Cu2CoI4 (space group Fmm2), +0.75% biaxial strain in the (001) plane by DFT (LDA) => total magnetic moment per atom 0.00 Bohr magnetons per atom